Calculated properties

crystal, symmetry, system, theory, remark, principal ²⁷Al hyperfine value (smallest in size) [MHz], principal ²⁷Al hyperfine value (middle in size) [MHz], principal ²⁷Al hyperfine value (largest in size) [MHz]
wurtzite AlN, #186, "Sc_{Al}–Li_{Al} pair, charge +1, spin 3/2, about Cs symmetry, nucleus: Al with 4 N at 1.87 to 1.89 Å, 5.1 Å from the atom with the most spin, mean of 2 alike", HSE06, the isotropic part lacks core polarization, -8.46, -9.45, -9.54